Computed values

| Compound | Symmetry | System | experimental value | Theory | Remark | Result |
|---|---|---|---|---|---|---|
| Y-substituted Al₀.₇₅Sc₀.₂₅N in the rocksalt structure (Y cation-site fraction 12.5%) | - | cell and ions relaxed to zero stress, single Al₃₀Sc₁₂Y₆N₄₈ SQS cell | - | DFT (r2SCAN) | not checked against measurements | a lattice parameter 4.318 Å |
| wurtzite-type AlN with zinc substituted on 16.7% and titanium on 16.7% of the cation sites | - | (0001) film, -2% biaxial strain, one Al₃₂Zn₈Ti₈N₄₈ SQS | - | DFT (LDA) | not checked against measurements | a lattice parameter 3.080 Å; lattice parameter c 5.071 Å |
| h-BN-like AlN with 33.3% Lu substitution on the cation sublattice, layers constrained to be planar | - | in-plane lattice fixed to that of wurtzite (0001) at -3% biaxial strain, one Al₃₂Lu₁₆N₄₈ special quasirandom structure | - | DFT (PBEsol) | not checked against measurements | a lattice parameter 3.218 Å; lattice parameter c 4.959 Å |
| 180° ferroelectric domain wall lying in the (11-20) plane of wurtzite Ga₀.₆₂₅Sc₀.₃₇₅N | - | armchair IDB, one randomly generated alloy supercell, N = 240 sites | - | r2SCAN+rVV10 | - | unit-cell edge a of a single domain 3.319 Å; lattice parameter c of a single domain 5.172 Å |
| LaLuO₃ perovskite | - | biaxially strained (001) film, ε = -3%, space group P21/m, pseudo-cubic frame with a ≤ b | - | DFT (PBEsol) | not checked against measurements | unit cell parameter a 4.014 Å; unit-cell edge length b 4.014 Å; c 4.254 Å; V/f.u. 68.50 Å³; average M–X–M angle between connected octahedra 142.1 deg; max. cell-angle deviation from 90° 1.7 deg |
| sodium | P6₃/mmc | - | a = 3.767, c = 6.154 Å (α) | DFT (PBEsol) | - | unit-cell parameter a 3.720 Å; c 6.072 Å |
| Mg/Ti co-doped rocksalt GaN with 16.7% Mg and 16.7% Ti on the cation sites | - | cell and ions relaxed to zero stress, single Ga₃₂Mg₈Ti₈N₄₈ SQS cell | - | r2SCAN+rVV10 | not checked against measurements | a lattice parameter 4.235 Å |
| wurtzite AlN with In on 8.33% of the cation sites and Y on 8.33% of the cation sites | - | stress-free, one quasi-random Al40In4Y4N48 cell | - | hybrid DFT (HSE06) | not checked against measurements | a lattice parameter 3.198 Å; lattice parameter c 5.086 Å |
| (Sc + Sb)-doped rutile TiO₂ (8-f.u. cell, Ti sites substituted with 4 Sc and 4 Sb) | - | lowest arrangement found, stress-free, space group Cmmm, the ideal rutile cell's axes a ≤ b | - | DFT (LDA) | not checked against measurements | unit cell parameter a 4.721 Å; unit-cell edge length b 4.721 Å; c 3.118 Å; V/f.u. 34.72 Å³; max. cell-angle deviation from 90° 2.2 deg |
| In-substituted AlN in the rocksalt structure (In cation-site fraction 41.7%) | - | cell and ions relaxed to zero stress, single Al₂₈In₂₀N₄₈ SQS cell | - | DFT (PBEsol) | not checked against measurements | a lattice parameter 4.347 Å |
| h-BN-like GaN with 2.08% B substitution on the cation sublattice, layers constrained to be planar | - | cell and ions relaxed to zero stress, single Ga₄₇BN₄₈ SQS cell | - | DFT (PBEsol) | not checked against measurements | a lattice parameter 3.282 Å; lattice parameter c 4.790 Å |
| lanthanum-doped wurtzite GaN (16.7% of cation sites) | - | cell and ions relaxed to zero stress, single Ga₄₀La₈N₄₈ SQS cell | - | DFT (PBEsol) | not checked against measurements | a lattice parameter 3.316 Å; lattice parameter c 5.329 Å |
| Al-substituted polar orthorhombic ZrO₂ with Al on 6.25% of cation sites and 1.56% of the O sites vacant to compensate it | - | (111) film, -1% biaxial strain, one Zr₃₀Al₂O₆₃ SQS | - | r2SCAN+rVV10 | not checked against measurements; the polar phase is strongly distorted | a lattice parameter 5.244 Å; cell parameter b 5.036 Å; lattice parameter c 5.049 Å |
| Mg-substituted ZnO in the rocksalt structure (Mg cation-site fraction 75%) | - | cell and ions relaxed to zero stress, single Mg₃₆Zn₁₂O₄₈ SQS cell | - | DFT (r2SCAN) | not checked against measurements | a lattice parameter 4.221 Å |
| Ga/Ta co-substituted anatase TiO₂ with 2 Ga and 2 Ta on the Ti sublattice per 8 f.u. | - | most stable configuration found, cell and ions fully relaxed, C2/m symmetry, ideal anatase axes (a ≤ b) | - | DFT (PBEsol) | not checked against measurements | unit cell parameter a 3.771 Å; unit-cell edge length b 3.798 Å; c 9.839 Å; V/f.u. 35.23 Å³; max. cell-angle deviation from 90° 0.1 deg |
| polar Pca2₁ phase of ZrO₂ with 3.12 cat.% Ti | - | cell and ions relaxed to zero stress, single Zr₃₁TiO₆₄ SQS cell | - | DFT (r2SCAN) | not checked against measurements | a lattice parameter 5.286 Å; cell parameter b 5.062 Å; lattice parameter c 5.090 Å |